DFT results

## Ca$_4$Co$_3$Ir$_3$Pb$_2$ (space group R$\bar{3}$m), under biaxial strain of +1% in the (0001) plane
TASK results
mean density of states in a window of roughly ±0.4 eV centred on E$_F$: 0.660 states/eV per atom
spin polarisation of the electronic states near the Fermi level: -31.77 %
largest on-site spin moment: 1.917 μB

## MnRu$_4$Pb$_3$ (space group I4/mmm)
PBEsol results
mean density of states in a window of roughly ±0.4 eV centred on E$_F$: 0.638 states/eV per atom
largest on-site spin moment: 3.479 μB

## BaMnNiAs$_2$ (space group I$\bar{4}$m2), up-up-down spin configuration
LDA results
mean density of states in a window of roughly ±0.4 eV centred on E$_F$: 0.710 states/eV per atom
largest on-site spin moment: 0.000 μB
energy relative to the solution from a ferromagnetic initial guess: 0.000 meV per Mn atom

## SrLi$_6$Zn$_4$ (space group P$\bar{6}$m2), same cell size and shape as SrMg$_6$Zn$_4$
r²SCAN+rVV10+SOC results
mean density of states in a window of roughly ±0.4 eV centred on E$_F$: 0.457 states/eV per atom

## Ca$_3$HfMoO$_7$ (space group I4mm)
r²SCAN results
mean density of states in a window of roughly ±0.4 eV centred on E$_F$: 0.243 states/eV per atom

## Ni3In2Bi (space group P6/mmm), P6/mmm order with 33% unlike pairs
LDA results
remark: doubtful: a label or description may not fit the structure that was computed
mean density of states in a window of roughly ±0.4 eV centred on E$_F$: 0.507 states/eV per atom

## Mo2Pt2Se7Te (space group P3m1)
rev-vdW-DF2 results
mean density of states in a window of roughly ±0.4 eV centred on E$_F$: 0.550 states/eV per atom

## FePd$_8$ (space group I4/mmm), (110)-layered antiferromagnetic order
r²SCAN results
mean density of states in a window of roughly ±0.4 eV centred on E$_F$: 1.019 states/eV per atom
largest on-site spin moment: 3.576 μB
E − E$_{FM}$ (reference started ferromagnetic): 119.7 meV per Fe atom